AM05 run on Ti4TaRu5 (P4/mmm), (110) surface, 4.3 Å film (remark: doubtful: it includes the strain energy of another functional's geometry) finished: surface energy = 2.69 J/m2
r²SCAN run on Ti2Mo6Al (C2/m), (100) surface, 12.1 Å film finished: surface energy = 3.35 J/m2
HSE run on Ru2CoNiAl4(1 0 0) surface (I4/mmm), 10.4 Å film (remark: doubtful: it includes the strain energy of another functional's geometry) finished: surface energy = 2.32 J/m2
r²SCAN+rVV10 run on Ta2MoN3(11-20) surface (P-6m2), 4.4 Å film (remark: doubtful: it includes the strain energy of another functional's geometry) finished: surface energy = 3.24 J/m2
HSE run on EuAuAs (P63/mmc), (11-20) surface, 8.8 Å film (remark: doubtful: it includes the strain energy of another functional's geometry) finished: surface energy = 0.86 J/m2
GGA-PBEsol run on ordered Hf0.5Ti0.5Si2(1 0 0) surface (Pmma), 9.0 Å film finished: surface energy = 1.77 J/m2
MS0 run on WCo(11-20) surface (R-3m), 8.0 Å film (remark: doubtful: it includes the strain energy of another functional's geometry) finished: surface energy = 2.98 J/m2
SCAN+rVV10 run on ZrPd2Au(1 0 0) surface (I4/mmm), 8.1 Å film (remark: doubtful: it includes the strain energy of another functional's geometry) finished: surface energy = 2.24 J/m2